According to HSE06+D3(BJ), H interstitial near the interface between h-BN and monolayer WSe2 (0.5 Å into the monolayer WSe2 from interface 2, bonded to 1 N at charge +1, bonded to 1 B at charge -1) (remark: one site in one model; a metastable level; includes a wider rearrangement of the stack; not converged with the cell's size; this method missed its lab check; includes rebonding) has a vertical transition level ε_v(0 → +1) above the monolayer WSe2 valence band maximum of 0.27 eV, an E(q = +1, geometry of q = 0) − E(q = +1, relaxed geometry) of 1.32 eV and a mass-weighted atomic displacement on charge capture or emission, ΔQ (+1/0) of 4.3 amu^½ Å.